Simulation summary

When the (100) surface of Zr5N2 in C2/c is calculated with DFT-r2SCAN (remark: on the first side of (100), with the saddle 1.14 eV below the gas), the barrier to splitting gaseous H2O in r2SCAN is 0.00 eV. When the (20-21) surface of HfZr3 in P63/mmc is calculated with DFT-r2SCAN (remark: on (20−21), with the saddle 0.78 eV below the gas), the barrier to splitting gaseous H2O in r2SCAN is 0.00 eV. When the (10-110) facet of Y5AsTe4 in R-3m is calculated with DFT-r2SCAN (remark: on (1 0 −1 10), with the saddle 0.13 eV below the gas), the barrier to splitting gaseous H2O in r2SCAN is 0.00 eV. We ran DFT-r2SCAN on the (01-12) facet of Mn12Ge5 in R32 (remark: on the first side of (01−12), with the saddle 0.25 eV below the gas) and found that its barrier to splitting gaseous H2O in r2SCAN is 0.00 eV. We ran DFT-r2SCAN on the (1 1 0) facet of Ta2Mo3 in I4/mmm (remark: on (110), with the saddle 0.55 eV below the gas) and found that its barrier to splitting gaseous H2O in r2SCAN is 0.00 eV. When the (010) surface of Zr3GaC in Cmcm is calculated with DFT-r2SCAN (remark: on (010), with the saddle 0.86 eV below the gas), the barrier to splitting gaseous H2O in r2SCAN is 0.00 eV. When the (1 1 1) facet of MgCu2 in Fd-3m is calculated with DFT-r2SCAN (remark: on the Mg side of (111), with the saddle 0.19 eV below the gas), the barrier to splitting gaseous H2O in r2SCAN is 0.00 eV. We ran DFT-r2SCAN on the (1 1 2) facet of La2Ni4GeSb3 in P4mm (remark: on the NiGe side of (112), with the saddle 0.31 eV below the gas) and found that its barrier to splitting gaseous H2O in r2SCAN is 0.00 eV.